DFT results

| Crystal | Case | Theory | Remark | Result |
|---|---|---|---|---|
| missing nitrogen atom near the interface of Al₀.₅Ga₀.₅N coherently grown on GaN(0001) | interface 2 (N-polar (0001̄) GaN vs Al₀.₅Ga₀.₅N), 4.1 Å into Al₀.₅Ga₀.₅N, NN: 2 Al + 2 Ga | r2SCAN | one site in one model; the same calculation in HSE06 missed its lab check | U_eff (q = +2) 0.00 eV; U_eff (q = +1) 2.66 eV; U_eff (q = 0) 0.38 eV |
| C substituting for Si close to the interface between SiO₂ and 4H-SiC(112̄0) | layer: amorphous SiO₂, distance from interface 2: 0.6 Å, bonded atoms: 1 C + 3 O | HISS | one site in one model; involves a charge that breaks a bond of the interface's own; the same calculation in HSE06 missed its lab check | U_eff (q = 0) 2.10 eV |
| interstitial oxygen in amorphous indium gallium oxide (In:Ga = 2:1) | where the defect of charge 0 is a peroxide species, first O coordinated to Ga at 2.07 Å and In at 2.31 and 2.55 Å, second to In at 2.14 and 2.19 Å | HSE06 | a learned potential made the glass; not checked against measurements, and a related check on crystals missed; a single hole may be bound too weakly; one site in one model | effective correlation energy U -0.86 eV |
| N vacancy near the SiO₂/Al₀.₂₅Ga₀.₇₅N interface, polar faces of Al₀.₂₅Ga₀.₇₅N | d = 5.9 Å from interface 2 into Al₀.₂₅Ga₀.₇₅N, (0001̄) N-face of Al₀.₂₅Ga₀.₇₅N abutting SiO₂, NN: 2 Al + 2 Ga | r2SCAN | one site in one model; the same calculation in HSE06 missed its lab check | U_eff (q = 0) 0.30 eV |
| boron interstitial close to the SiO₂/Si₃N₄ interface | 1.1 Å into the amorphous Si3N4 from interface 2, bonded to 1 N + 2 O at charge +3, bonded to 1 N + 1 O + 1 Si at charge -1 | r2SCAN | one site in one model; includes a wider rearrangement of the stack; its rebonding leaves an atom further out short of a bond; the defect moves or rebonds away from this site; the same calculation in HSE06 missed its lab check | U_eff (q = +2) -1.05 eV; U_eff (q = +1) 2.04 eV |
| N_O centre near the interface of Al₂O₃-capped GaN(0001) | depth 1.1 Å in a-Al₂O₃ from interface 2 with the N face (0001̄) of GaN, site with 3 Al neighbours | HSE06 | one site in one model; this method missed its lab check | U_eff (q = 0) 1.30 eV |
| interstitial H near the SiO₂/Si₀.₇₅Ge₀.₂₅(001) interface, with Si₀.₇₅Ge₀.₂₅ strained to match Si | 0.9 Å inside a-SiO₂ from interface 2, coordinated by 1 O (q = +1) or 1 Si (q = -1) | HISS | one site in one model; its rebonding leaves an atom further out short of a bond; a lower state of another sort isn't counted; the same calculation in HSE06 missed its lab check | U_eff (q = 0) 0.17 eV |
| interstitial oxygen near the interfaces of a HfO₂/SiO₂ bilayer dielectric on Si(110) | in amorphous SiO₂, 1.1 Å from interface 1 (SiO₂ on the top Si(110) surface), bonded to 2 Si for q = 0 and 2 Si for q = -2 | HISS | one site in one model; its rebonding leaves an atom further out short of a bond; the defect moves or rebonds away from this site; the same calculation in HSE06 missed its lab check | U_eff (q = -1) -4.37 eV |
| Ga substituting for Hf near the a-HfO₂/a-InGaZnO₄ interface | interface 2, depth 2.0 Å into a-HfO₂, 6 oxygen neighbors | HSE06 | one site in one model; involves a charge at which the stack's own anions bond to each other; not converged with the cell's size; this method missed its lab check | U_eff (q = 0) -1.11 eV |
| a Ga vacancy near the interface of Al2SiO5 on GaN(0001) | 4.1 Å into the GaN from interface 2, the N face, (000-1), of GaN against Al2SiO5, at a site bonded to 4 N | r2SCAN | one site in one model; the defect moves or rebonds away from this site; not converged with the cell's size; the same calculation in HSE06 missed its lab check | U_eff (q = +2) -0.22 eV; U_eff (q = +1) 0.29 eV |
| an O vacancy near the interface of GeO2 on Ge(001) | 0.4 Å into the amorphous GeO2 from interface 1, at a site bonded to 2 Ge | HISS | one site in one model; not converged with the cell's size; the same calculation in HSE06 missed its lab check | U_eff (q = +1) -0.13 eV |
| vacant O site near the boundary between non-crystalline HfO₂ and non-crystalline Al₂O₃ | interface 1, depth 3.0 Å into a-HfO₂, 3 hafnium neighbors | r2SCAN | one site in one model; not converged with the cell's size; a lower structure may be missing; the same calculation in HSE06 missed its lab check | U_eff (q = +1) -0.16 eV |
| Ga vacancy near the pseudomorphic Al₀.₂₅Ga₀.₇₅N/GaN(0001) interface | distance 4.2 Å into the Al₀.₂₅Ga₀.₇₅N from interface 1, Ga-face GaN(0001) against Al₀.₂₅Ga₀.₇₅N, site coordinated by 4 N | TASK | one site in one model; the same calculation in HSE06 missed its lab check | U_eff (q = -1) 0.38 eV; U_eff (q = -2) 0.41 eV |
| Zn substituting for Al near the a-Al₂O₃/a-InGa₃Zn₂O₈ interface | interface 1, depth 0.7 Å into a-Al₂O₃, 6 oxygen neighbors | HSE06 | one site in one model; involves a charge at which the stack's own anions bond to each other; not converged with the cell's size; this method missed its lab check | U_eff (q = 0) 0.23 eV |
| interstitial O near the interface of amorphous Al2O3 on amorphous SiO2 | 0.5 Å into the amorphous Al2O3 from interface 2, bonded to 1 O + 1 Si at charge +1, bonded to 1 Al + 1 Si at charge -2 | HISS | one site in one model; the defect moves or rebonds away from this site; the same calculation in HSE06 missed its lab check | U_eff (q = -1) 0.10 eV |
| O_i near the o-Hf₀.₅Zr₀.₅O₂(100)/a-Al₂O₃ interface | 0.6 Å into the orthorhombic Hf0.5Zr0.5O2 from interface 1, bonded to 1 Hf + 1 O + 1 Zr at charge 0, bonded to 2 Al + 1 Hf + 1 Zr at charge -2 | TASK | one site in one model; the defect moves or rebonds away from this site; its depth differs with its charge; the same calculation in HSE06 missed its lab check | U_eff (q = -1) -0.50 eV |
| an O vacancy near the interface of amorphous La2O3 on amorphous HfO2 | 2.3 Å into the amorphous La2O3 from interface 1, at a site bonded to 4 La | HSE06 | one site in one model; includes a wider rearrangement of the stack; this method missed its lab check | U_eff (q = 0) 0.33 eV |
| O-vacancy defect near the HfO₂(100) (orthorhombic)/SiO₂ (amorphous) interface | interface 2, depth 5.9 Å into a-SiO₂, 2 silicon neighbors | HSE06 | one site in one model; this method missed its lab check | U_eff (q = +1) -1.64 eV |
| Si replacing Ga near the interface of SiO₂ on the polar GaN surfaces | 3.3-Å depth in GaN relative to interface 1, (0001) (Ga-polar) GaN face adjoining SiO₂, bonded to 4 N atoms | HISS | one site in one model; the same calculation in HSE06 missed its lab check | U_eff (q = 0) 0.75 eV |
| interstitial oxygen near the interface between amorphous HfO₂ and the underlying amorphous InGa₃Zn₂O₈ | 4.1 Å from interface 2 in a-HfO₂, coordinated by 2 Hf and 1 O in the 0 charge state and by 5 Hf in the -2 charge state | TASK | one site in one model; not converged with the cell's size; its depth differs with its charge; the same calculation in HSE06 missed its lab check | U_eff (q = -1) -0.95 eV |
| Al substituting for In near the a-Al₂O₃/a-In₃GaZn₂O₈ interface | interface 1, depth 2.3 Å into a-In₃GaZn₂O₈, 5 oxygen neighbors | HSE06 | one site in one model; involves a charge at which the stack's own anions bond to each other; this method missed its lab check | U_eff (q = +1) -0.27 eV |
| nitrogen substituting for oxygen in amorphous gallium zinc oxide with Ga:Zn = 1:2 | 3-fold O site, pre-defect distances 1.86/1.88 Å to Ga and 1.96 Å to Zn | r2SCAN | a learned potential made the glass; not checked against measurements, and a related check on crystals missed; a single hole may be bound too weakly; one site in one model | effective correlation energy U 0.63 eV |
| As monovacancy near the interface of Al₂O₃-capped, In-terminated InAs(001) | 8.2 Å into the InAs from interface 2, the lower cation-terminated (001) face of InAs against Al2O3, at a site bonded to 4 In | r2SCAN | one site in one model; the same calculation in HSE06 missed its lab check | U_eff (q = +2) -0.55 eV; U_eff (q = +1) 0.98 eV; U_eff (q = 0) -0.16 eV |
| an O vacancy near the interface of SiO2 on Si(111) | 4.5 Å into the amorphous SiO2 from interface 1, at a site bonded to 2 Si | HISS | one site in one model; the same calculation in HSE06 missed its lab check | U_eff (q = +1) -1.18 eV |